crystal & symmetry & case & theory & remark & result \\
\hline
bare Si$_{0.5}$Ge$_{0.5}$(100) in the p(2×2) buckled-dimer reconstruction & - & reaction Ge2H6 → GeH2(GeH3)* + H*, cell footprint 1.22 nm², gas pressure set to 10 Pa & transition-state theory on rev-vdW-DF2//r2SCAN+rVV10 & this method missed its lab check on sticking probabilities; a lower path may exist; one random arrangement of the alloy; the product can fall back, so it assumes a further step that takes 1 s & log10 of the site-normalized net reaction rate in s⁻¹ at 150 °C, with competing channels neglected 3.4; log10 of the site-normalized net reaction rate in s⁻¹ at 250 °C, with competing channels neglected 2.7; log10 of the site-normalized net reaction rate in s⁻¹ at 350 °C, with competing channels neglected 1.2; log10 of the site-normalized net reaction rate in s⁻¹ at 450 °C, with competing channels neglected -0.6 \\
amorphous indium gallium zinc oxide with an atomic ratio of In:Ga:Zn = 2:1:2 & - & Ga atom (bonded to 4 O; 3.71 Å from the defect) at an O vacancy holding one H (charge +1; as H on metal; the missing O was bonded to 2 In, 1 Ga and 1 Zn; nearest metals Zn at 1.9 Å, In at 2.2 Å, Ga at 2.4 Å, In at 2.6 Å and Zn at 3.1 Å) & DFT-r2SCAN & such values missed their lab check; a learned potential made the glass & quadrupole interaction constant C_Q of the ⁷¹Ga nucleus 10.0 MHz; asymmetry η$_{Q}$ of the quadrupole coupling tensor 0.78 \\
a-InGaZnO$_{4}$ (low density, 5.24 g/cc) & - & Zn atom (bonded to 4 O; 2.72 Å from the defect) at an O vacancy holding one H (charge -1; as H on metal; the missing O was bonded to 1 In, 1 Ga and 1 Zn; nearest metals Ga at 1.8 Å, Zn at 2.1 Å, In at 2.3 Å, Zn at 2.9 Å and Zn at 3.2 Å) & LAK on r2SCAN geometries & such values missed their lab check; a learned potential made the glass; it may ionize in a larger cell; metals trap two of the electrons, and in HSE06 such forms are almost never as stable as charge +1; the sign means little, as η is near 1 & ⁶⁷Zn NQCC (C_Q) -13.8 MHz \\
adatom of O on free-standing monolayer WS2 (2H) under 2% biaxial compression & - & - & DFT-HSE06 & such sites, shapes and spins missed their lab check & h_O above the outer atomic plane (q = -1) 1.48 angstrom; Bader charge of the O atom in charge state -1 -1.27 e \\
isolated H⁰–Sc⁰ atom pair & - & lowest-energy state found, zero impact parameter, as a function of c.m. collision energy & scalar-relativistic LDA & not checked against measurements & minimum approach distance at an energy of 1 eV 1.141 angstrom; minimum approach distance at an energy of 3 eV 1.049 angstrom; minimum approach distance at an energy of 10 eV 0.862 angstrom; minimum approach distance at an energy of 30 eV 0.649 angstrom; minimum approach distance at an energy of 100 eV 0.4395 angstrom; minimum approach distance at an energy of 300 eV 0.2753 angstrom \\
Co & Fm-3m & B migration by the interstitial mechanism, ferromagnetic, under 1 bar each of B2H6 and H2, as if the solution stayed dilute and no compound formed & RPBE + harmonic transition-state theory & this method missed its lab check on diffusivities; beyond the dilute limit, so only a formal value & base-10 logarithm of the permeability in atoms per meter per second at 100 °C 6.0; base-10 logarithm of the permeability in atoms per meter per second at 400 °C 16.0; base-10 logarithm of the permeability in atoms per meter per second at 800 °C 20.7 \\
gas-phase dissociative ionization e⁻ + Mo(EtCp)2H → Mo(EtCp)2 + H⁺ + 2 e⁻ & - & - & B2GP-PLYP-D3(BJ)//ωB97X-D3(BJ) & not checked against measurements & thermochemical reaction threshold ΔE(0 K) 16.30 eV \\
amorphous Al$_{2}$O$_{3}$ with 7.2 OH/nm² & - & reaction O-[C3H9Si]* + AlMe3 → O-AlMe2* + [C3H9Si]Me (AlMe3 = trimethylaluminium) at a full inhibitor layer of (dimethylamino)trimethylsilane (bound by SiMe3(NMe2) + H* → SiC3H9* + C2H7N; 2.7 per nm²), less one molecule per cell,, cell footprint 1.11 nm² & r2SCAN+rVV10 & not checked against measurements; from a constrained structure, not a true saddle; one patch of a glass that a learned potential made; the slab has a lower form & transition-state level, with the zero of energy at the separated reactants 0.23 eV; reaction barrier from the adsorbed state 2.03 eV \\
hydroxylated bixbyite Y$_{2}$O$_{3}$(111) (3.1 bridging OH nm⁻²) & - & reaction OH* + EtSH → SEt* + H2O (surface group's replacement), cell cross-section 1.94 nm² parallel to the surface & ωB97M-V//r2SCAN+rVV10 & not checked against measurements & adsorption energy prior to reaction, negative for binding -0.75 eV \\
Ti-doped t-Hf$_{0.5}$Zr$_{0.5}$O$_{2}$ (P42/nmc, 6.25% Ti on cation sites) & - & ε$_{xx}$ = ε$_{yy}$ = +3% referred to the polar phase's (111) plane, this phase's own lowest-energy orientation, one SQS realization, Hf$_{15}$Zr$_{15}$Ti$_{2}$O$_{64}$ & r2SCAN+rVV10 & this method missed its lab check; the tetragonal cell is distorted, and is tetragonal only on average & relative energy (polar Pca2_1 film = 0) -3.3 meV per formula unit \\
interstitial H near the interface of HfO2/SiO2 on Si0.75Ge0.25(001) strained to Si & - & 0.4 Å into the Si0.75Ge0.25 from interface 4, the lower (001) face of Si0.75Ge0.25 against SiO2, bonded to 2 Si at charge +1, bonded to 1 Si at charge -1 & DFT-HSE06 & one site in one model; its depth differs with its charge & total spin magnetization in charge state -1 0.00 Bohr magnetons; H–Si bond length, the shortest bond of the H atom, in charge state -1 1.462 angstrom; q$_{IAO}$(H), charge state -1 -0.16 e \\
gas-phase reaction ScCl$_{3}$ + HCOOH → Sc(HCOO)Cl$_{2}$ + HCl & - & - & CCSD(T)//ωB97X-D3(BJ) & the same calculation in ωB97M-V missed its lab check on transition metals' reaction enthalpies & enthalpy of reaction at 298 K -66.6 kJ mol⁻¹ \\
cubic aluminum arsenide & F$\bar{4}$3m, #216 & shear displacement of 1/2[1$\bar{1}$0] across the (111) slip plane, shuffle plane, 3% tension along the slip-plane normal, work done against that constant stress included & LDA on r2SCAN geometries & not checked against measurements & unstable stacking-fault energy, relaxed only along the normal 1076 mJ/m² \\
CH4 adsorbed on fluorinated monoclinic ZrO2(-111), with 18.0 F per nm² & - & coverage 0.75 per nm², intact & r2SCAN+rVV10 & the surface is metastable, as it has a lower form & Bader charge on the adsorbate (net, positive for electron loss) 0.02 e; VL shift upon adsorption -0.12 eV \\
clean W(110) & - & reaction Mo(CO)6 → Mo(CO)5* + CO* at a full inhibitor layer of trichloro(propyl)silane (bound by Si(nPr)Cl3 → SiC3H7* + 3 Cl*; 1.3 per nm²), less one molecule per cell,, cell footprint 1.48 nm² & rev-vdW-DF2//r2SCAN+rVV10 & not checked against measurements & reaction energy with the products still adsorbed, referenced to the separated reactants -5.30 eV \\
gas-phase dissociation InMe2(SMe)⁺ → InMe2 + SMe⁺ & - & - & ωB97M-V//ωB97X-D3(BJ) & not checked against measurements & reaction energy for dissociation at 0 K 4.30 eV \\
cubic palladium & Fm$\bar{3}$m, #225 & N–vacancy complex & DFT-r2SCAN & not checked against measurements; run without spin, though r2SCAN would give the crystal moments & log10 of the vacancy-to-host-atom ratio at which half of the nitrogen is trapped at 100 °C -5.1; log10 of the vacancy-to-host-atom ratio at which half of the nitrogen is trapped at 400 °C -3.0; log10 of the vacancy-to-host-atom ratio at which half of the nitrogen is trapped at 800 °C -2.0 \\
CH$_{3}$OH(ads) → CH$_{2}$OH(ads) + H(ads) on Al-terminated Al$_{3}$Ta(110) & - & - & optB88-vdW//rev-vdW-DF2 & the same calculation in rev-vdW-DF2 missed its lab check & activation barrier relative to the adsorbed reactant 1.68 eV; apparent activation energy relative to the gas-phase reactant 0.92 eV \\
amorphous SiO2 with 4.1 OH per nm² & - & C atom (in a molecule with no bond to the surface; bonded to O and 2 C) of intact adsorbed acetone, coverage 0.69 per nm² & r2SCAN ΔSCF on r2SCAN+rVV10 geometries & not checked against measurements; one small patch, and a learned potential made the glass; the surface is metastable, as it has a lower form; at best metastable, as a reacted form is lower; less sure, as electrons probably drifted into a level that the hole pulls down & core-level C 1s binding-energy shift (relative to C bonded to O and 2 C in gaseous acetone) 0.54 eV; final-state (screening) part of the C 1s shift (relative to C bonded to O and 2 C in gaseous acetone) -0.93 eV \\
tetragonal pentatungsten trisilicide & I4/mcm, #140 & W-on-Si antisite, Si 4a site & r2SCAN + defect scattering theory & not checked against measurements; spin-orbit coupling would change it & direction-averaged residual resistivity per atomic percent in the dilute limit 42.7 μΩ cm per at.%; dilute-limit defect resistivity per at.% for current along a 36.6 μΩ cm per at.%; c-axis residual resistivity per atomic percent in the dilute limit 54.7 μΩ cm per at.% \\
ScRu2 & P63/mmc & - & RPBE & not checked against measurements & EPC constant λ 0.901; λ$_{tr}$ along the a axis 0.865; transport electron-phonon coupling constant λ$_{tr}$ along c 0.885; Allen-Dynes logarithmic average phonon frequency 14.3 meV \\
the reactant complex of the gas-phase reaction HfCpCl3 + SiF(OSiH3)3 → HfCpCl2F + SiCl(OSiH3)3 & - & singlet; second reactant: a molecular model of a fluoride; surface modeled: silica & PBE0-D3(BJ)//ωB97X-D3(BJ) & not checked against measurements & relative enthalpy at 298 K (vs. separated reactants) -23.2 kJ mol⁻¹ \\
HfO$_{2}$ + 3.12 at.% Si (cation basis), orthorhombic Pbca, antipolar & - & 0 GPa, Hf$_{31}$SiO$_{64}$ quasirandom supercell, single configuration & DFT-PBEsol & not checked against measurements & shortest pseudocubic lattice parameter 4.980 angstrom; length of the middle pseudocubic axis 5.044 angstrom; long-axis lattice parameter of the pseudocubic cell 5.201 angstrom \\
gaseous AlCl2(thf) & - & name: dichloro(tetrahydrofuran)aluminium & ωB97M-V//ωB97X-D3(BJ) & not checked against measurements & AEA (anion consists of loosely bound fragments) 1.64 eV \\